Simulation summary

## ScGe2SbS5 (space group P3m1)
LDA results
directionally averaged hole effective mass (harmonic mean): 0.514 m_e

## HfTa₂Fe (space group No. 123)
LDA results
electronic density of states near the Fermi level (within about 0.2 eV): 0.883 states/eV per atom
avg. Fermi velocity vF: 3.534 10⁵ m/s
DOS spin polarization near EF: 0.09 %
largest atomic spin magnetic moment: 0.545 μ_B

## YMn₂Ge₂C (space group No. 123), opposite spins on successive (001) layers
r2SCAN results
electronic density of states near the Fermi level (within about 0.4 eV): 0.467 states/eV per atom
largest atomic spin magnetic moment: 2.627 μ_B

## PbHgS₂ (space group No. 160)
MACE-MPA-0 (machine-learned potential) results
atomic volume: 31.8 A^3/atom